Calculated properties

We ran rev-vdW-DF2 on a neutral lanthanum interstitial in Co1 H6 La1 Sr1 (space group F-43m, no. 216) (36 atoms per supercell) (remark: doubtful) and found that its total magnetic moment per cell is 6.649 μB.

When the (100) surface of AlB2PAs2 (space group Imm2) (8.8 Å film) is calculated with WC, the conduction band minimum below the vacuum level is 4.76 eV.

We ran SevenNet-0 (machine-learned potential) on SrB2PtO6 (space group R-3) and found that its C44 is 36.83 GPa and its ν_VRH is 0.325.

We ran r2SCAN on the (110) surface plane of Mg1 Zn2 Zr1 (space group P4/mmm, no. 123) (t_film = 8.7 Å) and found that its surface energy is 1.28 J/m2.

We ran PBEsol on the (100) surface plane of Ag2 Al4 Ni1 (space group I4mm, no. 107) (t_film = 5.7 Å) and found that its theoretical Eg is 0.00 eV.

When a mercury substitutional on gallium (site 2 of 5) in Ga5 Rh3 (space group P-1, no. 2) (1 out of 20) is calculated with r2SCAN, the substitutional energy is 1.69 eV.

We ran AM05 on a mercury substitutional on aluminum in CaF2-type PtAl2 (1 out of 16) and found that its near-Fermi-level density of states (DOS, window half-width ≈ 0.4 eV) is 0.382 states/eV per atom.

When the (10-11) surface of YTi6Sn4 (space group R-3m) (4.8 Å film) is calculated with r2SCAN, the avg. NN distance rNN is 2.686 Å, the slab thickness between the outermost nuclei is 2.893 Å and the shortest interatomic distance is 2.423 Å.

When V12Al3Sn (space group Fm-3) is calculated with optB88-vdW (remark: doubtful: it includes the strain energy of another functional's geometry), the formation energy referenced to the Pm-3n phases of V3Sn and V3Al is -4.264 meV atom⁻¹.

We ran HSE06 on the (001) surface plane of Nb4 S2 Se2 Ta1 (space group C2/m, no. 12) (t_film = 20.8 Å) and found that its near-Fermi-level density of states (DOS, window half-width ≈ 0.2 eV) is 0.337 states/eV per atom.

When the (001) surface plane of Cl4 Cr1 Rb2 (space group I4/mmm, no. 139) (t_film = 7.9 Å) is calculated with PBEsol+DMFT, the theoretical Eg is 0.74 eV.

We ran BEEF-vdW on a sulfur substitutional on arsenic (site 1 of 5) in As5 In7 Sb2 (space group Cm, no. 8) (1 out of 15) (remark: doubtful) and found that its substitutional energy is -0.41 eV.